DFT results

Pt5Cu in P-62m | LDA | near-Fermi-level density of states (DOS, window half-width ≈ 0.2 eV): 1.585 states/eV per atom
MgYAuGa in F-43m | r²SCAN (remark: doubtful) | near-Fermi-level density of states (DOS, window half-width ≈ 0.2 eV): 0.317 states/eV per atom | average band velocity magnitude at E_F: 8.886 10⁵ m/s
InTe in Fm-3m | BEEF-vdW | near-Fermi-level density of states (DOS, window half-width ≈ 0.2 eV): 0.561 states/eV per atom | average band velocity magnitude at E_F: 8.308 10⁵ m/s
WCo3In2 in P4/mmm | PBEsol | near-Fermi-level density of states (DOS, window half-width ≈ 0.2 eV): 0.893 states/eV per atom | G_VRH: 76.89 GPa | VRH-averaged elastic modulus E: 202.2 GPa | elastic tensor component C11: 276.6 GPa | elastic tensor component C12: 123.1 GPa | elastic tensor component C13: 151.1 GPa